Q: What does r²SCAN+rVV10 give for the tetragonal CoSn₂(110)/cubic BAs(110) interface?
A: The shortest distance across the interface is 2.14 angstrom and the interface dipole barrier is -0.66 eV.

Q: What does r²SCAN+rVV10 give for Pnma Ni3B(010) on P-3m1 HfSe2(0001)?
A: The shortest distance across the interface is 2.20 angstrom and the interface dipole barrier is -0.65 eV.